Calculated properties

[r2SCAN+rVV10//rev-vdW-DF2] Ti7P4 (space group C2/m) (remark: not checked against measurements): harmonic enthalpy of formation at 298 K (from solid Ti and black phosphorus) = -1.257 eV/atom
[r2SCAN+rVV10//rev-vdW-DF2] Magnéli phase Ti7O13 (remark: not checked against measurements; has imaginary modes; open d shells are described poorly without a U): harmonic enthalpy of formation at 298 K (from solid Ti and O2 gas at 1 bar) = -3.348 eV/atom
[RPBE//rev-vdW-DF2] ScB12 (space group Fm-3m) (remark: not checked against measurements): harmonic enthalpy of formation at 298 K = -0.211 eV/atom
[rev-vdW-DF2] palladium difluoride (PdF2) (space group Pbca) (remark: not checked against measurements; counts from a falsely ferromagnetic state of an element; open d shells are described poorly without a U): harmonic enthalpy of formation at 298 K (from solid Pd and F2 gas at 1 bar) = -1.143 eV/atom
[rev-vdW-DF2] tantalum(V) fluoride (TaF5) (space group C2/m) (remark: not checked against measurements; has imaginary modes): harmonic enthalpy of formation at 298 K (from solid Ta and F2 gas at 1 bar) = -3.278 eV/atom
[optB88-vdW//rev-vdW-DF2] C15 ZrZn2 (space group Fd-3m) (remark: not checked against measurements): harmonic enthalpy of formation at 298 K = -0.294 eV/atom
[rev-vdW-DF2] L12 NbZn3 (remark: not checked against measurements): harmonic enthalpy of formation at 298 K = -0.165 eV/atom
[RPBE//rev-vdW-DF2] TiP-type hafnium monophosphide (remark: not checked against measurements): harmonic enthalpy of formation at 298 K (from solid Hf and black phosphorus) = -1.281 eV/atom